First-principles data

Q: What does HSE give for MnTi2S6 in P-31m?
A: The theoretical least direct gap is 0.90 eV.

Task: estimate the r²SCAN result for Zr10Ga3Bi3 in P-62m.
Answer: net moment 0.0 μB/atom

Q: What does r²SCAN give for NaSi3BO8 in P-1?
A: The shear modulus is 51 GPa and the Young's modulus is 124 GPa.

Q: What does r²SCAN give for orthorhombic LaO₆SbZr(310) surface in Pna2₁, no. 33?
A: The surface energy is 1.2 J/m2.